Computed values

At the DFT-r2SCAN level, an O atom (neighbours Ga at 1.89 Å (which has 3 O), Zn at 1.94 Å (4 O), Zn at 2.08 Å (4 O), Zn at 2.18 Å (4 O); 3.07 Å from the defect) at an O vacancy holding one H (charge 0; as H on metal; the missing O was bonded to 2 Ga and 1 Zn; nearest metals Ga at 1.8 Å, Ga at 1.8 Å, Zn at 1.9 Å, Zn at 3.3 Å and Zn at 3.4 Å) in amorphous GaZnO_x (Ga/Zn = 1/5) (remark: not checked against measurements; a learned potential made the glass; it may ionize in a larger cell; this form is never the stable one in HSE06) shows an isotropic ¹⁷O hyperfine constant a_iso of -60.0 MHz, a principal ¹⁷O hyperfine coupling constant of smallest magnitude of -49.3 MHz, a principal ¹⁷O hyperfine coupling constant of intermediate magnitude of -49.6 MHz and a ¹⁷O HFC tensor principal value of greatest magnitude of -81.1 MHz. According to DFT-r2SCAN, an O atom (neighbours Ga at 1.86 Å (which has 4 O), Ga at 1.95 Å (5 O), In at 2.13 Å (4 O); 3.25 Å from the defect) at an O vacancy holding one H (charge 0; as H on metal; the missing O was bonded to 2 In and 2 Ga; nearest metals Ga at 2.0 Å, Ga at 2.0 Å, In at 2.5 Å, In at 2.5 Å and In at 3.5 Å) in amorphous InGaZnO_x (In/Ga/Zn molar ratio 2/3/1) (remark: not checked against measurements; a learned potential made the glass; this form is never the stable one in HSE06) has an isotropic ¹⁷O hyperfine constant a_iso of -54.1 MHz, a principal ¹⁷O hyperfine coupling constant of smallest magnitude of -44.4 MHz, a principal ¹⁷O hyperfine coupling constant of intermediate magnitude of -44.9 MHz and a ¹⁷O HFC tensor principal value of greatest magnitude of -72.9 MHz. At the DFT-r2SCAN level, an O atom (neighbours Zn at 1.92 Å (which has 4 O), In at 2.08 Å (5 O), In at 2.26 Å (6 O); 2.75 Å from the defect) at an O vacancy with one H 2.6 Å away (charge 0; as H on metal; the missing O was bonded to 3 In; the metals nearest to the vacant site are In at 2.0 Å, In at 2.1 Å, In at 2.3 Å, Zn at 3.3 Å and Zn at 3.3 Å) in amorphous InZnO_x (In/Zn = 5/1) (remark: not checked against measurements; a learned potential made the glass; it may ionize in a larger cell; this form is never the stable one in HSE06) shows an isotropic ¹⁷O hyperfine constant a_iso of -46.3 MHz, a principal ¹⁷O hyperfine coupling constant of smallest magnitude of -35.6 MHz, a principal ¹⁷O hyperfine coupling constant of intermediate magnitude of -36.1 MHz and a ¹⁷O HFC tensor principal value of greatest magnitude of -67.2 MHz. According to DFT-r2SCAN, an O atom (neighbours Ga at 1.85 Å (which has 3 O), Zn at 1.99 Å (4 O), In at 2.22 Å (6 O); 2.9 Å from the defect) at an O vacancy with one H 3.6 Å away (charge 0; as H on metal; the missing O was bonded to 3 In and 1 Ga; the metals nearest to the vacant site are Zn at 1.7 Å, Ga at 1.8 Å, In at 2.5 Å, Zn at 2.9 Å and Zn at 3.5 Å) in amorphous InGaZnO_x (In/Ga/Zn molar ratio 3/1/2) (remark: not checked against measurements; a learned potential made the glass; this form is never the stable one in HSE06) has an isotropic ¹⁷O hyperfine constant a_iso of -51.6 MHz, a principal ¹⁷O hyperfine coupling constant of smallest magnitude of -40.9 MHz, a principal ¹⁷O hyperfine coupling constant of intermediate magnitude of -41.2 MHz and a ¹⁷O HFC tensor principal value of greatest magnitude of -72.8 MHz. According to HSE06 on r2SCAN geometries, an O atom (neighbours Ga at 1.89 Å (which has 3 O), Ga at 1.91 Å (4 O), Ga at 1.92 Å (4 O); 3.58 Å from the defect) at an O vacancy holding one H (charge 0; as H on metal; the missing O was bonded to 4 Ga; nearest metals Ga at 1.7 Å, Ga at 2.2 Å, Ga at 2.2 Å, Ga at 2.3 Å and Ga at 3.4 Å) in Ga2O3 in the amorphous state (remark: not checked against measurements; a learned potential made the glass; this form is never the stable one in HSE06) has an isotropic ¹⁷O hyperfine constant a_iso of -96.0 MHz, a principal ¹⁷O hyperfine coupling constant of smallest magnitude of -84.0 MHz, a principal ¹⁷O hyperfine coupling constant of intermediate magnitude of -85.0 MHz and a ¹⁷O HFC tensor principal value of greatest magnitude of -120 MHz. According to LAK on r2SCAN geometries, an O atom (neighbours Zn at 2.04 Å (which has 4 O), In at 2.07 Å (4 O), In at 2.19 Å (5 O); 2.4 Å from the defect) at an O vacancy holding one H (charge 0; as H on metal; the missing O was bonded to 3 In; nearest metals In at 2.0 Å, In at 2.3 Å, Zn at 2.8 Å, In at 2.8 Å and Zn at 3.2 Å) in amorphous InZnO_x (In/Zn = 1/1) (remark: not checked against measurements; a learned potential made the glass; it may ionize in a larger cell; this form is never the stable one in HSE06) has an isotropic ¹⁷O hyperfine constant a_iso of -73.0 MHz, a principal ¹⁷O hyperfine coupling constant of smallest magnitude of -54.0 MHz, a principal ¹⁷O hyperfine coupling constant of intermediate magnitude of -55.0 MHz and a ¹⁷O HFC tensor principal value of greatest magnitude of -111 MHz. At the HSE06 on r2SCAN geometries level, an O atom (neighbours Ga at 1.82 Å (which has 5 O), In at 2.08 Å (5 O), In at 2.27 Å (5 O); 3.35 Å from the defect) at an O vacancy with one H 2.7 Å away (charge 0; as H on metal; the missing O was bonded to 2 In and 2 Ga; the metals nearest to the vacant site are In at 1.9 Å, Ga at 2.1 Å, In at 2.2 Å, Ga at 2.5 Å and Ga at 3.6 Å) in amorphous InGaO_x (In/Ga = 2/1) (remark: not checked against measurements; a learned potential made the glass; this form is never the stable one in HSE06) shows an isotropic ¹⁷O hyperfine constant a_iso of -32.6 MHz, a principal ¹⁷O hyperfine coupling constant of smallest magnitude of -25.6 MHz, a principal ¹⁷O hyperfine coupling constant of intermediate magnitude of -25.8 MHz and a ¹⁷O HFC tensor principal value of greatest magnitude of -46.5 MHz. According to HSE06 on r2SCAN geometries, an O atom (neighbours Ga at 1.84 Å (which has 4 O), Zn at 1.97 Å (4 O), Zn at 2.02 Å (3 O), Zn at 2.18 Å (4 O); 2.63 Å from the defect) at an O vacancy holding one H (charge 0; as H on metal; the missing O was bonded to 1 Ga and 3 Zn; nearest metals Zn at 1.7 Å, Zn at 2.0 Å, Ga at 2.2 Å, Zn at 2.7 Å and Zn at 3.0 Å) in amorphous GaZnO_x (Ga/Zn = 1/1) (remark: not checked against measurements; a learned potential made the glass; it may ionize in a larger cell; this form is never the stable one in HSE06) has an isotropic ¹⁷O hyperfine constant a_iso of -103 MHz, a principal ¹⁷O hyperfine coupling constant of smallest magnitude of -95.0 MHz, a principal ¹⁷O hyperfine coupling constant of intermediate magnitude of -95.0 MHz and a ¹⁷O HFC tensor principal value of greatest magnitude of -119 MHz. At the DFT-r2SCAN level, an O atom (neighbours Ga at 1.96 Å (which has 5 O), In at 2.08 Å (5 O), In at 2.14 Å (4 O); 3.33 Å from the defect) at an O vacancy holding one H (charge 0; as H on metal; the missing O was bonded to 2 In and 1 Ga; nearest metals Ga at 2.0 Å, In at 2.3 Å, In at 2.9 Å, Ga at 3.0 Å and In at 3.5 Å) in amorphous InGaZnO4 of low density (5.24 g/cm³) (remark: not checked against measurements; a learned potential made the glass; it may ionize in a larger cell; this form is never the stable one in HSE06) shows an isotropic ¹⁷O hyperfine constant a_iso of -49.6 MHz, a principal ¹⁷O hyperfine coupling constant of smallest magnitude of -38.0 MHz, a principal ¹⁷O hyperfine coupling constant of intermediate magnitude of -38.5 MHz and a ¹⁷O HFC tensor principal value of greatest magnitude of -72.1 MHz.